A top Si atom (originally bonded to 4 O) carrying 2 acnac (the surface has 2 H on its O atoms; acnac = 4-iminopent-2-en-2-olate) on a-SiO2, 1.4 free OH per square nanometre (1.45 nm² cell) was studied in r²SCAN+rVV10 (remark: another bridge of the slab opens too; one patch of a glass that a learned potential made; the site is in a strained three-membered ring; the surface is metastable, as it has a lower form), where its Bader charge q of the silicon atom equals 3.33 e, its total Bader charge on the ligands equals -1.59 e, its displacement of the Si atom away from the surface equals 0.31 Å, its shortest surface bond of the Si atom equals 1.74 Å and its number of surface atoms still bonded to the Si atom equals 2.
Within scalar-relativistic CCSD(T), an isolated pair of neutral Na and Rh atoms (lowest electronic state found, spin-unrestricted) (remark: unlike r2SCAN's) is found to have a number of unpaired electrons (nα − nβ) at r = 0.25 Å of 0.00.
Within ωB97M-V//ωB97X-D3(BJ), the gas-phase dissociative ionization e⁻ + MoCl4(OtBu) → MoCl3(OtBu)⁺ + Cl + 2 e⁻ (remark: not checked against measurements) is found to have a reaction threshold energy from thermochemistry at 0 K of 10.19 eV.
Within ωB97M-V//ωB97X-D3(BJ), the gas-phase dissociative electron attachment e⁻ + InMe2(PH3) → InMe(PH3)⁻ + CH3 (remark: not checked against measurements) is found to have a reaction threshold energy from thermochemistry at 0 K of 1.17 eV.
anatase TiO2 with 2 La for Ti and 1 Mo for Ti in 8 formula units (lowest arrangement found, stress-free, space group P1) was studied in r²SCAN+rVV10 (remark: not checked against measurements; the anatase cell is probably only metastable; the anatase cell is partly reconstructed), where its effective number of neighbours coordinating lanthanum equals 6.5, its largest deviation of La from its ideal lattice site equals 0.76 Å, its average Mo–ligand bond length equals 1.838 Å, its minimum bond length around Mo equals 1.786 Å, its effective number of neighbours coordinating molybdenum equals 4.9 and its largest deviation of Mo from its ideal lattice site equals 0.87 Å.
NO adsorbed on fluorinated α-Al2O3(0001), with 15.3 bridging F per nm² (coverage 0.73 per nm², intact) was studied in r²SCAN+rVV10, where its net charge of the adsorbed species by Bader partitioning equals 0.00 e, its E_vac(after adsorption) − E_vac(before adsorption) equals 0.00 eV and its magnitude of the net Hirshfeld spin moment on the adsorbate equals 0.99 μB.
Within r²SCAN + defect scattering theory, Mg on Al's site in Ni2Al3 (space group P-3m1) (the 1a Al site) (remark: not checked against measurements) is found to have an orientationally averaged specific residual resistivity (dilute limit) of 1.84 μΩ cm per at.%, an a-axis residual resistivity per atomic percent in the dilute limit of 1.46 μΩ cm per at.% and a c-axis residual resistivity per atomic percent in the dilute limit of 2.60 μΩ cm per at.%.
tetragonal (P42/nmc) Hf0.5Zr0.5O2 with Y on 6.25% of the cation sites and compensating vacancies on 1.56% of the O sites (stress-free, one quasi-random Hf15Zr15Y2O63 cell) was studied in r²SCAN+rVV10 (remark: not checked against measurements), where its Hill bulk modulus, BH equals 199 GPa and its arithmetic mean of the Voigt and Reuss shear moduli equals 72 GPa.
Bis(ethylcyclopentadienyl)ruthenium adsorbed on a full inhibitor layer of HCOOH (bound by HCOOH + NH2* → CHO2* + NH3; 4.3 per nm²), less one molecule per cell, on a-Si3N4 with 4.3 NH2/nm² and 4.3 NH/nm² (1.16 nm² cell) was studied in transition-state theory on r²SCAN+rVV10 (remark: not checked against measurements; crowded by its periodic images; one patch of a glass that a learned potential made; the slab has a lower form; with estimated vibrations), where its Arrhenius activation energy of molecular desorption at 250 °C equals 0.93 eV, its log₁₀ of the Arrhenius prefactor for desorption of the intact molecule, in s⁻¹, at 250 °C equals 18.2, its log10 of the molecular desorption rate constant in s⁻¹ at 150 °C equals 7.1, its log10 of the molecular desorption rate constant in s⁻¹ at 250 °C equals 9.3 and its log10 of the molecular desorption rate constant in s⁻¹ at 350 °C equals 10.7.
Within r²SCAN on HSE06 geometries, gallium-site cobalt in InGaZnO4 (space group P2/m) (Ga and Zn ordered in rows, charge 0, spin 2, about Cs symmetry, nucleus: O with 1 Co at 1.91 Å, 2 Zn at 1.98 Å and 1 Ga at 2.10 Å, 1.91 Å from the atom with the most spin) is found to have a ¹⁷O nuclear quadrupole coupling e²Qq/h of 2.49 MHz and a site spin magnetisation (Voronoi-cell integration) of 0.177 electrons.
an isolated pair of neutral Li and Cd atoms (lowest electronic state found, the interaction energy over the bare nuclei's repulsion) was studied in scalar-relativistic r²SCAN (remark: not checked against measurements), where its ratio of the interatomic potential to the unscreened nuclear Coulomb repulsion at 0.35 Å equals 0.143, its ratio of the interatomic potential to the unscreened nuclear Coulomb repulsion at 0.4 Å equals 0.115, its ratio of the interatomic potential to the unscreened nuclear Coulomb repulsion at 0.45 Å equals 0.0941, its ratio of the interatomic potential to the unscreened nuclear Coulomb repulsion at 0.5 Å equals 0.0779, its ratio of the interatomic potential to the unscreened nuclear Coulomb repulsion at 0.6 Å equals 0.0555 and its ratio of the interatomic potential to the unscreened nuclear Coulomb repulsion at 0.7 Å equals 0.0405.
gaseous Zn(Me)2 (from the crystal with space group P21/c, 4 formula units per primitive cell) was studied in rev-vdW-DF2, where its total dipole moment equals 0.00 D, its lowest harmonic wavenumber equals 12 cm^-1 and its average Zn–C bond length equals 1.932 Å.
N migration by the interstitial mechanism in α-Ti (space group P63/mmc) (path: the lowest for long-range travel) was studied in r2SCAN (remark: the same calculation in PBEsol missed its lab check), where its pressure derivative of the migration barrier, dE_m/dP equals 1.2 Å^3, its dE_m/dε for in-plane biaxial strain, (001) plane (ε > 0 in tension) equals -76 meV/%, its (∂Em/∂ε)_min over orientations, uniaxial stress along [100], tension positive equals -104 meV/% and its maximum strain derivative of the migration barrier over orientations, uniaxial stress along [100] (tensile strain positive) equals 16 meV/%.
Ru(EtCp)2 adsorbed on TiN(111), with a full layer of O in the places of the next N, and H on one O in three (coverage 0.62 per nm², intact) was studied in r²SCAN+rVV10 (remark: an idealized termination), where its min. nonbonded d(H···Ti), H in adsorbate, Ti in surface equals 2.83 Å, its largest change in Ru-C bond length on adsorption equals 0.031 Å and its largest change in d(C–C) from the free to the adsorbed molecule equals 0.010 Å.
SnO2 (P42/mnm) with Nb on 6.25% of the Sn sites (1.7×10²¹ cm⁻³) (periodic array of neutral dopants, at the undoped r2SCAN lattice, no spin-orbit coupling) was studied in TASK on r²SCAN geometries (remark: the same calculation in HSE06 missed its lab check; dopant states pin the Fermi level, so the carrier count is an estimate), where its calculated ΔEg on doping (host-like band edges) equals 0.222 eV.
hydrolysis of the Si–O bond in the SiO2 cluster model Si(OH)2F-OSi(OH)3 by H2O in aqueous solution (3 further explicit waters, in pure water, associative path) was studied in ωB97M-V/SMD//B3LYP-D4 (remark: this method missed its lab check), where its product-complex free energy at 25 °C, referenced to the free reactants equals 16.6 kJ/mol.